Zr3Cd (Fmmm) | LAK | electronic density of states near the Fermi level (within about 0.4 eV) 0.904 states/eV per atom